- monoclinic PbCd₂MnCl₈ [P2/m]: r2SCAN+U+rVV10 field gradient Vzz (Pb) -6.96 ×10²¹ V/m², field gradient's asymmetry (Pb) 0.87, field gradient Vzz (Cd) -1.91 ×10²¹ V/m², field gradient's asymmetry (Cd) 0.76, field gradient Vzz (Mn) 2.33 ×10²¹ V/m², field gradient's asymmetry (Mn) 0.33
- beta-RbSiH₃: r2SCAN field gradient Vzz (Rb) -1.56 ×10²¹ V/m², field gradient's asymmetry (Rb) 0.10, quadrupole coupling size (Rb) 5.05 MHz, highest NQR line (Rb) 2.53 MHz, field gradient Vzz (Si) -6.31 ×10²¹ V/m², field gradient's asymmetry (Si) 0.08
- hexagonal BaNi₃Si₂ [P6₃/mmc]: r2SCAN field gradient Vzz (Ba) -20.6 ×10²¹ V/m², field gradient's asymmetry (Ba) 0.00, quadrupole coupling size (Ba) 117 MHz, highest NQR line (Ba) 58.7 MHz, field gradient Vzz (Si) 1.49 ×10²¹ V/m², field gradient's asymmetry (Si) 0.00
- monoclinic AgCuZrTe₃ [C2/m]: r2SCAN+rVV10 field gradient Vzz (Ag) -7.63 ×10²¹ V/m², field gradient's asymmetry (Ag) 0.04, field gradient Vzz (Cu) 3.34 ×10²¹ V/m², field gradient's asymmetry (Cu) 0.32, quadrupole coupling size (Cu) 17.8 MHz, highest NQR line (Cu) 9.04 MHz
- orthorhombic Sr₂(AsO₄)Br [Pbcm]: r2SCAN field gradient Vzz (As) 3.74 ×10²¹ V/m², field gradient's asymmetry (As) 0.18, quadrupole coupling size (As) 28.1 MHz, highest NQR line (As) 14.1 MHz, field gradient Vzz (Br) 4.50 ×10²¹ V/m², field gradient's asymmetry (Br) 0.63
- monoclinic Cs₄V₂O₇ [C2/m]: r2SCAN field gradient Vzz (V) 3.58 ×10²¹ V/m², field gradient's asymmetry (V) 0.31, quadrupole coupling size (V) 4.50 MHz, highest NQR line (V) 0.954 MHz
- monoclinic Mn₂NbO₃(PO₄) [Cm]: r2SCAN+U field gradient Vzz (Mn) -5.94 ×10²¹ V/m², field gradient's asymmetry (Mn) 0.61, quadrupole coupling size (Mn) 47.4 MHz, highest NQR line (Mn) 13.4 MHz, field gradient Vzz (Nb) 8.69 ×10²¹ V/m², field gradient's asymmetry (Nb) 0.99
- Zr5Ru6Zn [Immm]: r2SCAN field gradient Vzz (Zn) -0.18 ×10²¹ V/m², field gradient's asymmetry (Zn) 0.38, quadrupole coupling size (Zn) 0.546 MHz, highest NQR line (Zn) 0.159 MHz
- orthorhombic V₁₂RhGa₃ [Pmmm]: r2SCAN field gradient Vzz (Rh) 0.64 ×10²¹ V/m², field gradient's asymmetry (Rh) 0.30
- monoclinic Gd₂Si₂O₇ [P2₁/c]: r2SCAN field gradient Vzz (Gd) 20.3 ×10²¹ V/m², field gradient's asymmetry (Gd) 0.45, quadrupole coupling size (Gd) 623 MHz, highest NQR line (Gd) 322 MHz, field gradient Vzz (Si) 1.99 ×10²¹ V/m², field gradient's asymmetry (Si) 0.49
- Pd2Te3 [R-3m]: r2SCAN+rVV10 field gradient Vzz (Pd) 0.84 ×10²¹ V/m², field gradient's asymmetry (Pd) 0.00, quadrupole coupling size (Pd) 13.4 MHz, highest NQR line (Pd) 4.02 MHz
- La2RhPt4Sn3 [P-4m2]: r2SCAN field gradient Vzz (La) 7.66 ×10²¹ V/m², field gradient's asymmetry (La) 0.38, quadrupole coupling size (La) 38.2 MHz, highest NQR line (La) 8.06 MHz, field gradient Vzz (Rh) -4.42 ×10²¹ V/m², field gradient's asymmetry (Rh) 0.00